1. NdRuSi3 in I4mm: DFT (r2SCAN) imaginary part of the interband dielectric function at 3 eV 14, imaginary part of the interband dielectric function at 5 eV 11
2. Ti2CrIn in P4/mmm: DFT (r2SCAN) imaginary part of the interband dielectric function at 3 eV 23, imaginary part of the interband dielectric function at 5 eV 8.6
3. ScZrRuZn in P4mm: DFT (r2SCAN) imaginary part of the interband dielectric function at 0.5 eV 16, imaginary part of the interband dielectric function at 0.75 eV 15, imaginary part of the interband dielectric function at 1 eV 20, imaginary part of the interband dielectric function at 1.25 eV 23, imaginary part of the interband dielectric function at 1.5 eV 25, imaginary part of the interband dielectric function at 2 eV 25
4. LaPd2Al5 in Immm: DFT (r2SCAN) imaginary part of the interband dielectric function at 3 eV 14, imaginary part of the interband dielectric function at 5 eV 7.0
5. Mn2Co2NiPtGa2 in P-4m2: DFT (r2SCAN) imaginary part of the interband dielectric function at 0.5 eV 21, imaginary part of the interband dielectric function at 0.75 eV 10, imaginary part of the interband dielectric function at 1 eV 7.6, imaginary part of the interband dielectric function at 1.25 eV 8.1, imaginary part of the interband dielectric function at 1.5 eV 9.8, imaginary part of the interband dielectric function at 2 eV 20
6. ZrTaCo in Fddd: DFT (r2SCAN) imaginary part of the interband dielectric function at 0.5 eV 106, imaginary part of the interband dielectric function at 0.75 eV 90, imaginary part of the interband dielectric function at 1 eV 64, imaginary part of the interband dielectric function at 1.25 eV 46, imaginary part of the interband dielectric function at 1.5 eV 39, imaginary part of the interband dielectric function at 2 eV 23
7. CsCl-type MnHg in Pm-3m: DFT (r2SCAN) imaginary part of the interband dielectric function at 0.5 eV 22, imaginary part of the interband dielectric function at 0.75 eV 32, imaginary part of the interband dielectric function at 1 eV 60, imaginary part of the interband dielectric function at 1.25 eV 21, imaginary part of the interband dielectric function at 1.5 eV 13, imaginary part of the interband dielectric function at 2 eV 8.8
8. Zr2Se in P63/mmc: DFT (r2SCAN) imaginary part of the interband dielectric function at 3 eV 12, imaginary part of the interband dielectric function at 5 eV 9.5
9. Zr2Co2Ga in Immm: DFT (r2SCAN) imaginary part of the interband dielectric function at 0.5 eV 53, imaginary part of the interband dielectric function at 0.75 eV 44, imaginary part of the interband dielectric function at 1 eV 38, imaginary part of the interband dielectric function at 1.25 eV 33, imaginary part of the interband dielectric function at 1.5 eV 29, imaginary part of the interband dielectric function at 2 eV 20
10. GdAu in Pm-3m: DFT (r2SCAN) imaginary part of the interband dielectric function at 3 eV 4.9, imaginary part of the interband dielectric function at 5 eV 8.7
11. Ni2IrCu in Cmmm: DFT (r2SCAN) imaginary part of the interband dielectric function at 0.5 eV 123, imaginary part of the interband dielectric function at 0.75 eV 70, imaginary part of the interband dielectric function at 1 eV 57, imaginary part of the interband dielectric function at 1.25 eV 41, imaginary part of the interband dielectric function at 1.5 eV 32, imaginary part of the interband dielectric function at 2 eV 23
12. ScCo2Al10 in Cmcm: DFT (r2SCAN) imaginary part of the interband dielectric function at 3 eV 24, imaginary part of the interband dielectric function at 5 eV 9.2
13. Pt2GaSb in P-6m2: DFT (r2SCAN) imaginary part of the interband dielectric function at 0.5 eV 11, imaginary part of the interband dielectric function at 0.75 eV 18, imaginary part of the interband dielectric function at 1 eV 18, imaginary part of the interband dielectric function at 1.25 eV 19, imaginary part of the interband dielectric function at 1.5 eV 21, imaginary part of the interband dielectric function at 2 eV 13
14. Ti2IrPt in P4/mmm: DFT (r2SCAN) imaginary part of the interband dielectric function at 3 eV 20, imaginary part of the interband dielectric function at 5 eV 12
15. antiperovskite Fe3SnC: DFT (r2SCAN) imaginary part of the interband dielectric function at 0.5 eV 69, imaginary part of the interband dielectric function at 0.75 eV 34, imaginary part of the interband dielectric function at 1 eV 23, imaginary part of the interband dielectric function at 1.25 eV 21, imaginary part of the interband dielectric function at 1.5 eV 20, imaginary part of the interband dielectric function at 2 eV 15
16. Sn4As3Se in C2/m: r2SCAN+rVV10 imaginary part of the interband dielectric function at 3 eV 18, imaginary part of the interband dielectric function at 5 eV 3.0
17. CaMg2Pd4Sn in R-3m: DFT (r2SCAN) imaginary part of the interband dielectric function at 3 eV 9.6, imaginary part of the interband dielectric function at 5 eV 4.9
18. BaPt2In in R-3m: DFT (r2SCAN) imaginary part of the interband dielectric function at 0.5 eV 53, imaginary part of the interband dielectric function at 0.75 eV 33, imaginary part of the interband dielectric function at 1 eV 26, imaginary part of the interband dielectric function at 1.25 eV 15, imaginary part of the interband dielectric function at 1.5 eV 12, imaginary part of the interband dielectric function at 2 eV 9.0
19. Hf3Pt12Sn in P4/mmm: DFT (r2SCAN) imaginary part of the interband dielectric function at 0.5 eV 12, imaginary part of the interband dielectric function at 0.75 eV 14, imaginary part of the interband dielectric function at 1 eV 17, imaginary part of the interband dielectric function at 1.25 eV 25, imaginary part of the interband dielectric function at 1.5 eV 32, imaginary part of the interband dielectric function at 2 eV 38
20. Sc3AgZn2 in P4/mmm: DFT (r2SCAN) imaginary part of the interband dielectric function at 0.5 eV 45, imaginary part of the interband dielectric function at 0.75 eV 28, imaginary part of the interband dielectric function at 1 eV 17, imaginary part of the interband dielectric function at 1.25 eV 15, imaginary part of the interband dielectric function at 1.5 eV 16, imaginary part of the interband dielectric function at 2 eV 14
21. Sr2AlGe in Amm2: DFT (r2SCAN) imaginary part of the interband dielectric function at 0.5 eV 1.9, imaginary part of the interband dielectric function at 0.75 eV 5.2, imaginary part of the interband dielectric function at 1 eV 8.8, imaginary part of the interband dielectric function at 1.25 eV 13, imaginary part of the interband dielectric function at 1.5 eV 13, imaginary part of the interband dielectric function at 2 eV 15
22. La3Cu4Sn2Ge2 in Immm: DFT (r2SCAN) imaginary part of the interband dielectric function at 3 eV 16, imaginary part of the interband dielectric function at 5 eV 9.7
23. Sc5NbC4 in C2/m: DFT (r2SCAN) imaginary part of the interband dielectric function at 3 eV 8.6, imaginary part of the interband dielectric function at 5 eV 7.4
24. HfNi6Al in P4/mmm: DFT (r2SCAN) imaginary part of the interband dielectric function at 3 eV 14, imaginary part of the interband dielectric function at 5 eV 11